Calculated properties

Q: What does GFN1-xTB (tight binding) give for GeSi2N4 [Cc] (-0.5% uniaxial strain along [010])?
A: The strain energy is 0.200 meV/atom and the uniaxial stress σ (positive in tension) is -1.175 GPa.

Q: What does DFT-LDA give for Al2GaAs3 [I-4m2, No. 119] (under biaxial strain of +3% in the (110) plane, other dimensions fixed)?
A: The reciprocal of the direction-averaged inverse hole effective mass is 0.136 m0, the strain energy is 19.90 meV/atom and the average in-plane normal stress (+ tensile, − compressive) is 4.488 GPa.